{"formula": "monoclinic La₃BiO₃", "sg": "C2/m, #12", "xc": "DFT (PBEsol)", "formation energy [eV per atom]": -2.85}
{"formula": "cubic strontium aluminum niobate", "sg": "Fm-3m, #225", "case": "Ir-for-Nb substitution (Ir_{Nb}), substituted fraction x = 1/4", "xc": "DFT (r2SCAN)", "length of lattice vector a [Å]": 7.776, "average bond length at the dopant site (6 nearest neighbors) [Å]": 1.972, "relative change in volume per atom [%]": -0.522}
{"formula": "TaS2", "sg": "R-3m", "case": "Au substituting for Ta, 1 in 8", "xc": "DFT (LDA)", "electronic DOS in a window of about ±0.4 eV centered on the Fermi energy [states/eV per atom]": 0.475}
{"formula": "rhombohedral In₈GaSn₆", "sg": "R-3, #148", "xc": "PET-OMAD-S (machine-learned potential)", "B0 [GPa]": 44}
{"formula": "monoclinic Sc₈Pt₄Cu₂ZnCd", "sg": "P2/m, #10", "xc": "rev-vdW-DF2", "remark": "doubtful: it includes the strain energy of another functional's geometry", "mixing energy relative to Sc₄Pt₂CuZn and Sc₄Pt₂CuCd in the R-3m structure [meV per atom]": 1.136}
{"formula": "rhombohedral LiLa₂FeO₆", "sg": "R-3, #148", "case": "Au-for-Fe substitution (Au_{Fe}), substituted fraction x = 1/4", "xc": "r2SCAN0", "remark": "not the ground state", "calculated widest gap in the density of states around EF [eV]": 3.388, "calculated ε(lowest unoccupied) − ε(highest occupied) [eV]": 3.388, "net magnetic moment of the simulation cell (spin only) [Bohr magnetons]": 9, "largest on-site spin moment [Bohr magnetons]": 2.857}
{"formula": "tetragonal Ir₃Rh₅(110) surface", "sg": "P4/mmm, #123", "case": "5.7 Å thick layer", "xc": "DFT (PBEsol)", "electronic DOS in a window of about ±0.2 eV centered on the Fermi energy [states/eV per atom]": 1.376}
{"formula": "tetragonal YSc₄(110) surface", "sg": "I4/m, #87", "case": "15.5 Å thick layer", "xc": "DFT (PBEsol)", "electronic DOS in a window of about ±0.2 eV centered on the Fermi energy [states/eV per atom]": 1.854}